{"formula": "C3H5BrCuN3S", "sg": "P2_1/c", "xc": "r²SCAN+rVV10", "slope of Eg versus pressure [meV/GPa]": -22.5, "calculated band-gap deformation potential dE_g/d ln V [eV]": 0.35, "calculated dE_g^dir/d ln V [eV]": 0.15, "bulk modulus of elasticity [GPa]": 15.5}
{"formula": "Al2CaS4", "sg": "Cccm", "xc": "DFT-r2SCAN", "mh* (∥ b) [m_e]": 0.53, "mh* (∥ c) [m_e]": 1.2, "hole eff. mass (a direction) [m_e]": 1.6}
{"formula": "La7OsBr12", "sg": "R-3", "xc": "DFT-HSE06", "max abs(m) in La atomic spheres [μB]": 0.20}
{"formula": "I5InTl4", "sg": "I4/m", "xc": "r²SCAN+rVV10 shifted to the HSE06 gap", "calculated excess of the optical onset over the energy gap [eV]": 0.08, "direct-transition absorption onset at α = 10 × 10⁴ cm⁻¹ [eV]": 3.29, "absorption coefficient at 589 nm from direct transitions [per μm]": 0.00, "ideal solar cell efficiency for a 0.5 μm thick absorber with direct absorption only [%]": 15.6}
{"formula": "Au14CuMn", "sg": "Amm2", "xc": "DFT-r2SCAN", "nearest-neighbour bond length d(Cu–Au) [Å]": 2.78, "nearest-neighbour bond length d(Mn–Au) [Å]": 2.79, "smallest gold–gold separation d_min [Å]": 2.84}
{"formula": "Mg", "sg": "I4/mmm", "xc": "DFT-r2SCAN", "L* value": 97, "CIELAB a*": 0.00, "b*": 0.00, "CIE 1976 a,b chroma": 0.00}
{"formula": "Ca2Pd7Pt2Sr", "sg": "R-3m", "xc": "DFT-r2SCAN", "Sr 4d partial density of states at the Fermi level per eV per Sr atom": 0.21, "Ca 3d partial density of states at the Fermi level per eV per Ca atom": 0.12, "Pd 4d partial density of states at the Fermi level per eV per Pd atom": 0.88, "Pt 5d partial density of states at the Fermi level per eV per Pt atom": 1.23}
{"formula": "Cs2SnOS2", "sg": "C2/m", "xc": "r²SCAN+rVV10", "mh* (∥ b) [m_e]": 1.0, "hole effective mass at 18° from the normal to the ab plane [m_e]": 6.2, "hole eff. mass (18° from a) [m_e]": 14}
{"formula": "AtCl5V2", "sg": "Pm", "xc": "r²SCAN+U+rVV10 shifted to the HSE06 gap", "n at 589 nm along the indicatrix axis 28° from the crystallographic c axis": 2.16, "refractive index for 589 nm light polarised parallel to the b-axis": 2.56, "refractive index at 589 nm in a direction 55° from the a axis": 2.98}
{"formula": "Sc8CO4N3", "sg": "R-3m", "xc": "DFT-r2SCAN", "nearest-neighbour bond length d(Sc–C) [Å]": 2.21, "nearest-neighbour bond length d(Sc–N) [Å]": 2.21, "nearest-neighbour bond length d(Sc–O) [Å]": 2.28}
{"formula": "CsGdTe4", "sg": "P4/nbm", "xc": "r²SCAN+rVV10 shifted to the HSE06 gap", "ordinary refractive index at 589 nm": 4.36, "nc(589 nm)": 2.57}
{"formula": "Au2InTe4", "sg": "I4_1/amd", "xc": "r²SCAN+rVV10", "calculated band gap with SOC [eV]": 0.00}